ordered Sc0.6Al0.3In0.1N in #6; DFT-PBE (remark: doubtful: it includes the strain energy of another functional's geometry); formation energy referenced to the R-3m phases of Sc3In2N5 and Sc3Al2N5 29.36 meV atom⁻¹